Simulation summary

Within DFT (r2SCAN), orthorhombic Cu5AlSi in Cmcm is found to have a permittivity at 633 nm (ε1) of -11 and a permittivity at 633 nm (ε2) of 21.

Within DFT (r2SCAN), tetragonal Sc4Ag3Al in P4/mmm is found to have a permittivity at 633 nm (ε1) of -3.6 and a permittivity at 633 nm (ε2) of 12.

Within DFT (r2SCAN), YRh4Al8 in I4/mmm is found to have a permittivity at 633 nm (ε1) of -8.4 and a permittivity at 633 nm (ε2) of 9.9.

LiMgPtSn in F-43m was studied in DFT (r2SCAN), where its permittivity at 633 nm (ε1) equals -2.0 and its permittivity at 633 nm (ε2) equals 1.6.

orthorhombic Sr2Ir3 in Cmce was studied in DFT (r2SCAN), where its permittivity at 633 nm (ε1) equals -0.44 and its permittivity at 633 nm (ε2) equals 19.

Within DFT (r2SCAN), hexagonal ScAuGe in P-62m is found to have a permittivity at 633 nm (ε1) of 10 and a permittivity at 633 nm (ε2) of 20.

TaS3 in P21/m was studied in r2SCAN+rVV10, where its permittivity at 633 nm (ε1) equals 2.6 and its permittivity at 633 nm (ε2) equals 5.4.

Within DFT (r2SCAN), SrCuZn11 in C2/m is found to have a permittivity at 633 nm (ε1) of -18 and a permittivity at 633 nm (ε2) of 27.

tetragonal Ta4MoIr5 in P4/mmm was studied in DFT (r2SCAN), where its permittivity at 633 nm (ε1) equals 12 and its permittivity at 633 nm (ε2) equals 19.

Within DFT (r2SCAN), orthorhombic ScNiSn2 in Cmcm is found to have a permittivity at 633 nm (ε1) of 4.1 and a permittivity at 633 nm (ε2) of 21.

Within DFT (r2SCAN), trigonal NbMoGaC in P-3m1 is found to have a permittivity at 633 nm (ε1) of 3.8 and a permittivity at 633 nm (ε2) of 16.

Within DFT (r2SCAN), orthorhombic CaLa2Cu in Cmcm is found to have a permittivity at 633 nm (ε1) of -7.9 and a permittivity at 633 nm (ε2) of 19.

Within DFT (r2SCAN), LaRh2Si2 in P4/nmm is found to have a permittivity at 633 nm (ε1) of -2.1 and a permittivity at 633 nm (ε2) of 14.

orthorhombic Zr2RhSi in Pmc21 was studied in DFT (r2SCAN), where its permittivity at 633 nm (ε1) equals -0.77 and its permittivity at 633 nm (ε2) equals 27.

orthorhombic BaRh2Al3 in Cmcm was studied in DFT (r2SCAN), where its permittivity at 633 nm (ε1) equals -5.3 and its permittivity at 633 nm (ε2) equals 14.

Within DFT (r2SCAN), orthorhombic DyOsB4 in Pbam is found to have a permittivity at 633 nm (ε1) of 9.5 and a permittivity at 633 nm (ε2) of 12.

tetragonal Ca2AuGa3Al4 in P-4m2 was studied in DFT (r2SCAN), where its permittivity at 633 nm (ε1) equals 9.8 and its permittivity at 633 nm (ε2) equals 24.

tetragonal Ba2MgPt3Sn4 in P-4m2 was studied in DFT (r2SCAN), where its permittivity at 633 nm (ε1) equals -5.0 and its permittivity at 633 nm (ε2) equals 12.

orthorhombic Tb2B2C3 in Cmmm was studied in DFT (r2SCAN), where its permittivity at 633 nm (ε1) equals 3.2 and its permittivity at 633 nm (ε2) equals 19.

Within DFT (r2SCAN), LaSc4Ga5 in P4/mmm is found to have a permittivity at 633 nm (ε1) of -1.1 and a permittivity at 633 nm (ε2) of 24.

CoPdZn2 in P4/mmm was studied in DFT (r2SCAN), where its permittivity at 633 nm (ε1) equals -4.5 and its permittivity at 633 nm (ε2) equals 14.

tetragonal LaCu2In2 in I4/mmm was studied in DFT (r2SCAN), where its permittivity at 633 nm (ε1) equals -4.8 and its permittivity at 633 nm (ε2) equals 15.

hexagonal V4GeC2As in P-6m2 was studied in DFT (r2SCAN), where its permittivity at 633 nm (ε1) equals -1.4 and its permittivity at 633 nm (ε2) equals 17.

tetragonal Ca2Al in I4/mmm was studied in DFT (r2SCAN), where its permittivity at 633 nm (ε1) equals -9.5 and its permittivity at 633 nm (ε2) equals 9.0.

Within DFT (r2SCAN), orthorhombic SrAg2InAl in Imm2 is found to have a permittivity at 633 nm (ε1) of -12 and a permittivity at 633 nm (ε2) of 19.

Within DFT (r2SCAN), tetragonal Hf7Bi in I4/mmm is found to have a permittivity at 633 nm (ε1) of 0.36 and a permittivity at 633 nm (ε2) of 19.

monoclinic Ba4Pt2Ga3 in C2/m was studied in DFT (r2SCAN), where its permittivity at 633 nm (ε1) equals -4.0 and its permittivity at 633 nm (ε2) equals 12.

Within DFT (r2SCAN), monoclinic La3Pt2Sn4 in C2/m is found to have a permittivity at 633 nm (ε1) of 3.8 and a permittivity at 633 nm (ε2) of 16.

orthorhombic SrCa2Ga3 in Cmmm was studied in DFT (r2SCAN), where its permittivity at 633 nm (ε1) equals -12 and its permittivity at 633 nm (ε2) equals 12.

monoclinic AsP in C2/m was studied in r2SCAN+rVV10, where its permittivity at 633 nm (ε1) equals 14 and its permittivity at 633 nm (ε2) equals 3.0.

Within DFT (r2SCAN), orthorhombic Sr2In3Ge in Pmm2 is found to have a permittivity at 633 nm (ε1) of 8.3 and a permittivity at 633 nm (ε2) of 22.

Within DFT (r2SCAN), tetragonal Mg2NiAu4 in I4/mmm is found to have a permittivity at 633 nm (ε1) of -11 and a permittivity at 633 nm (ε2) of 27.